Hf2PtV3 [R-3m, no. 166] / DFT (r2SCAN) / hyperbolic bandwidth: 0.00 eV